First-principles data

DFT (PBE) gives O2-LiCoO₂ in #186 an E − E(R3̄m) of 18.56 meV atom⁻¹.
DFT (PBEsol) predicts that HfZrO4 in P21/c has an E − E(R3̄m) of 9.52 meV atom⁻¹.
SevenNet-0 (machine-learned potential) gives wurtzite Si₀.₅Ge₀.₅ an E − E(R3̄m) of 7.18 meV atom⁻¹.
LDA+U predicts that MnCl₂ (manganese chloride) in #225 (remark: not the ground state; doubtful: it includes the strain energy of another functional's geometry) has an E − E(R3̄m) of 247.8 meV atom⁻¹.
r2SCAN meta-GGA predicts that HfSnO₄ (hafnium tin oxide) in #65 has an E − E(R3̄m) of -167.6 meV atom⁻¹.
DFT (PBE) gives CdCl₂ (cadmium chloride) in #225 (remark: doubtful: it includes the strain energy of another functional's geometry) an E − E(R3̄m) of 221.1 meV atom⁻¹.
PBE+D3(BJ) predicts that Sb in #229 (remark: doubtful) has an E − E(R3̄m) of 152.1 meV atom⁻¹.